vdW-DF2 gives ZrAu$_2$ intermetallic (space group I4/mmm, No. 139) a spin moment of zirconium of 0.15 μB.
HSEsol predicts that B2 ZrCo has a spin moment of zirconium of 0.34 μB and a spin moment of cobalt of 1.75 μB.
rev-vdW-DF2 predicts that cubic Laves phase ZrZn$_2$ has a spin moment of zirconium of 0.49 μB.
GGA-PBE predicts that C15 ZrCo2 (space group Fd-3m) has a spin moment of zirconium of 0.00 μB and a spin moment of cobalt of 0.00 μB.